freestanding polar orthorhombic (Pmn2_1) HfO2 (010) slab with 6 cation layers, Miller indices referred to a 3.4 × 5.1 × 3.8 Å cell, 1 H2O adsorbed per 26 Å² surface cell on each side by one-shot HSE06 on r2SCAN+rVV10 orbitals and geometries (remark: not checked against measurements; sensitive to the arrangement of H; the k-mesh can miss a band edge) -> electron affinity (from the bulk band edge, mean of both faces) 1.50 eV
hydroxylated bixbyite Y2O3(111), with 3.1 bridging OH per nm², surface Y atom (bonded to 6 O, and to Cl of the adsorbate; 1.4 Å below the adsorbate-free surface's top heavy atom) beside the adsorbed product of the step O-H* + TiCl4 → O-TiCl3* + HCl, coverage 0.52 per nm² by r2SCAN ΔSCF on r2SCAN+rVV10 geometries (remark: its lab check passed, but had no case like this; its calibration, in a metal, may not carry over; the product may have lower forms; less sure for a transition metal in a compound) -> core-level Y 3d5/2 binding energy (from the vacuum level of the adsorbate-free surface, calibrated to one measured line) 160.57 eV
the aqueous cleavage of the Si-Si bond of Si(OH)2-Si on an edge of a ten-atom cage cut from silicon and capped with H, as on a (100) face (a cluster model of silicon) by water (helped by H3PO4), 3 further explicit waters, etchant at 1 mol/L, associative path by PBE0-D3(BJ)/SMD//B3LYP-D4 (remark: this method missed its lab check) -> Gibbs energy of the product complex relative to the separated reactants (25 °C) -47.6 kJ/mol
[WOF2(OH)2]- in aqueous media, distorted trigonal bipyramidal, doublet by B3LYP-D4/C-PCM with no outer waters -> O-H bond length of the most positive H 0.971 Å, zero-point energy 87.0 kJ/mol, coordination number of W 5
a-InGaZnO4 cooled at a rate of 270 × 10¹² K/s, O atom (of a hydroxyl; neighbours Zn at 1.97 Å (which has 4 O), Zn at 2.06 Å (4 O), Ga at 2.10 Å (5 O); H at 0.984 Å; 0.98 Å from the defect) at interstitial H (charge +1; as a hydroxyl; nearest metals Zn at 2.3 Å, Zn at 2.5 Å, Ga at 2.7 Å, Ga at 3.0 Å and In at 3.0 Å) by r²SCAN (remark: not checked against measurements; a learned potential made the glass; without the cell's charged background, about 0.2 eV higher per unit of positive charge; with the core hole its sign may differ) -> initial-state O 1s binding-energy shift (relative to its element's mean in the defect-free film) 0.87 eV, initial-state O 1s binding-energy shift (relative to the same atom without the defect) 1.54 eV
bilayer of GaSe-type In2SeTe (Se-In-In-Te from the bottom) on GaSe-type In2SeTe (Te-In-In-Se from the bottom) in AbbA AccA stacking, registry given bottom first, anions in caps by HSE06-D3(BJ) on r2SCAN+rVV10 geometries (remark: not checked against measurements; sensitive to the layer spacing, which this method didn't relax) -> energy relative to AbbA BaaB stacking 152.99 meV per unit cell
amorphous In-Ga-Zn oxide (In:Ga:Zn = 1:3:2), O atom (of a hydroxyl; neighbours Ga at 1.91 Å (which has 4 O), Ga at 1.94 Å (5 O); H at 0.997 Å; 1.0 Å from the defect) at interstitial H (charge +1; as a hydroxyl; nearest metals Ga at 2.4 Å, Ga at 2.5 Å, Ga at 2.5 Å, Zn at 2.6 Å and In at 3.1 Å) by r2SCAN ΔSCF (remark: a learned potential made the glass; without the cell's charged background, about 0.2 eV higher per unit of positive charge) -> core-level O 1s binding-energy shift (relative to its element's mean in the defect-free film) 1.96 eV
rhombohedral BaTiO3, Sb replacing Ba by DD-RSH-CAM (remark: this charge state isn't settled) -> distance from the Sb atom to its nearest neighbour, O (charge +3) 1.92 Å, displacement of the Sb atom from the lattice site (charge +3) 1.00 Å, distance from the Sb atom to its nearest neighbour, O (charge +1) 2.10 Å, displacement of the Sb atom from the lattice site (charge +1) 0.80 Å
hexagonal WC in P-6m2, no. 187, Ir diffusion by exchange with a vacancy, on the C sublattice, in a pair with one C vacancy by PBEsol on r2SCAN geometries (remark: the same calculation in r2SCAN missed its lab check) -> activation energy of diffusion at a fixed vacancy concentration 2.48 eV
wurtzite-type BeO with magnesium substituted on 25% of the cation sites, σ = 0, Be36Mg12O48 SQS (one configuration), homogeneous P reversal, wurtzite → h-BN-like → inverted wurtzite by PBEsol (remark: not checked against measurements) -> switching barrier 233.1 meV per formula unit, energy of the reversed state relative to the start, with the dopants left in place 6.7 meV per formula unit
Ge(100)-(2×1), with one F on each dimer atom, etch step (*Ge)2(*GeF)GeF + Br2(g) → (*Ge)2GeBrF + *GeBrF (Br2 breaking the Ge-Ge dimer bond), 1.28 nm² cell by RPBE//r2SCAN+rVV10 (remark: not checked against measurements) -> adsorption energy before reaction (negative if bound) 0.14 eV, reaction energy (from the separated reactants to the product) -1.68 eV
amorphous In-Ga oxide (In:Ga = 2:1), O atom (bonded to 2 In and 1 Ga; 2.87 Å from the defect) at an O vacancy (charge +2; the missing O was bonded to 3 In; nearest metals In at 2.3 Å, In at 2.6 Å, Ga at 2.9 Å, In at 3.3 Å and Ga at 3.4 Å) by r²SCAN (remark: such values missed their lab check; a learned potential made the glass) -> quadrupole coupling C_Q of ¹⁷O 4.56 MHz, field-gradient asymmetry η 0.76
amorphous gallium-zinc oxide (2:1 Ga:Zn), Zn atom (bonded to 4 O; 3.72 Å from the defect) at interstitial H (charge -1; as a hydroxyl; nearest metals Ga at 2.4 Å, Ga at 2.4 Å, Ga at 2.6 Å, Ga at 2.9 Å and Ga at 3.0 Å) by LAK on r2SCAN geometries (remark: such values missed their lab check; a learned potential made the glass; metals trap two of the electrons; includes a lasting rearrangement of the glass) -> quadrupole coupling C_Q of ⁶⁷Zn 34.3 MHz
cubic NiSi2 in Fm-3m, no. 225, In replacing Si, chemical potentials bounded by the elemental phases or spontaneous vacancy formation, competing compounds not considered by optB86b-vdW on r2SCAN geometries (remark: not checked against measurements) -> solution energy (Ni-rich, In from bulk In) 0.36 eV, solution energy (Si-rich, In from bulk In) 0.85 eV
second transition state in the aqueous cleavage of the Si-Si bond of Si(SiH3)2(OH)-SiH3 (a cluster model of silicon) by water (helped by NH3), 3 further explicit waters, etchant at 1 mol/L, direct path with no adduct; at this point: H transfer by ωB97M-V/SMD//B3LYP-D4 -> intrinsic atomic orbital charge on the central Si 1.03 e, intrinsic atomic orbital charge on the leaving Si -0.06 e
AlMe2(OiPr) adsorbed on W(110), with half a layer of O in threefold hollows (2×1), molecular adsorbate, areal density 0.88 nm⁻² by r2SCAN+rVV10 (remark: at best metastable, as a reacted form is lower in r2SCAN+rVV10) -> deformation energy of the surface 0.59 eV, deformation energy of the adsorbate 0.87 eV, interaction energy of the deformed adsorbate and surface -3.89 eV, nonlocal dispersion term of the adsorption energy -0.71 eV
polar orthorhombic (Pca21) Hf0.5Zr0.5O2 with Sc on 6.25% of the cation sites and Cl on 3.12% of the anion sites, stress-free, one quasi-random Hf15Zr15Sc2O62Cl2 cell, uniform polarization reversal with oxygen crossing the cation planes, through Pbcm by r2SCAN+rVV10 (remark: this method missed its lab check; real films switch at far lower fields) -> intrinsic coercive field from the path's steepest slope (forward) 13.9 MV/cm, intrinsic coercive field from the path's steepest slope (backward) 13.5 MV/cm
amorphous Ga-Zn oxide (Ga:Zn = 5:1), O atom (bonded to 1 Ga and 3 Zn at 1.84 to 2.16 Å), defect-free, quenched sample 6 by LAK on r2SCAN geometries (remark: such values missed their lab check; a learned potential made the glass) -> quadrupole coupling C_Q of ¹⁷O -2.58 MHz
low-cristobalite SiO2 (101) facet terminated by single silanols at 4.9/nm², O atom (in C12H21O5Ti; bonded to C and Ti; accepting an H bond from O; one of 2 alike) of the adsorbed product of the step O-Ti(C5Me5)(OMe)2* + O3 → O-Ti(OMe)2(C5Me5O3)* (earlier: Ti(C5Me5)(OMe)3 binds at O-H and loses OMe as MeOH), adsorption density 0.61 nm⁻² by r2SCAN on r2SCAN+rVV10 geometries (remark: the product may have lower forms) -> Bader charge of O (ground state) -1.18 e, Bader charge of O (with the core hole, counting its charge) -0.72 e, adsorbate's gain of Bader electrons with the core hole (which overstates the charge transfer) 0.14, range of the initial-state O 1s shifts over the like atoms (highest less lowest) 0.08 eV
Y on Zr's site in amorphous Cu50Zr50, mean over sites by PBEsol on r2SCAN geometries (remark: not checked against measurements; a learned potential made the glass; only 1 site gave a value) -> substitution energy (against bulk Y and bulk Zr) 0.18 eV
amorphous phase of In-Ga-Zn-O with 3:1:1 cation stoichiometry, O atom (bonded to 3 In and 1 Zn; 3.37 Å from the defect) at an O vacancy (charge +2; the missing O was bonded to 3 In and 1 Zn; nearest metals In at 2.2 Å, In at 2.4 Å, Zn at 2.7 Å, In at 2.7 Å and Zn at 2.9 Å) by HSE06 on r2SCAN geometries (remark: such values missed their lab check; a learned potential made the glass) -> quadrupole coupling C_Q of ¹⁷O 1.63 MHz
AbA–BcB stacking of bilayer WSSe with its Se-W-S sheets in Se-to-Se contact, biaxially strained by +2%, stacking written from the bottom layer up, anion sites capitalized by optB86b-vdW (remark: not checked against measurements) -> valence band maximum relative to the vacuum above -5.732 eV, conduction band minimum relative to the vacuum above -4.555 eV
ZnF2(110) with one added ZnF2 unit, ligand transfer F* + SiCl4 → Cl* + SiFCl3, which hands Cl to the added Zn atom (originally bonded to 5 F), 1.65 nm² slab cell by transition-state theory on RPBE//r2SCAN+rVV10 (remark: r2SCAN+rVV10 missed its lab check on barriers; a barrierless path may exist) -> log10 of the rate of crossing the barrier in s⁻¹ (from the gas at 1 Torr, per free site, 350 °C) -2.9
gaseous CuCl(OH), name: chloro(hydroxo)copper by binary-encounter-Bethe (BEB) theory on Hartree-Fock orbitals with an ωB97M-V threshold (remark: not checked against measurements) -> electron-impact ionization rate coefficient (Maxwellian electrons, kT = 2 eV) 1.2e-16 m³/s, electron-impact ionization rate coefficient (Maxwellian electrons, kT = 3 eV) 1.2e-15 m³/s, electron-impact ionization rate coefficient (Maxwellian electrons, kT = 5 eV) 8.6e-15 m³/s